Simulation summary

amorphous InGaZnO4 (cooled at 270 K/ps), Zn atom (bonded to 3 O and 1 H; to 4 O without the defect; 1.86 Å from the defect) at an O vacancy holding one H (charge +1; as H on metal; the missing O was bonded to 1 Ga and 3 Zn; nearest metals Ga at 1.8 Å, Zn at 2.1 Å, Zn at 2.3 Å, Zn at 2.8 Å and Zn at 2.9 Å)
functional: r²SCAN
remark: not checked against measurements; a learned potential made the glass; without the cell's charged background, about 0.2 eV higher per unit of positive charge; with the core hole its sign may differ
initial-state Zn 1s core-level shift (CLS) from the mean Zn binding energy in the defect-free film: 0.02 eV
change in the atom's initial-state Zn 1s binding energy on introducing the defect: 0.74 eV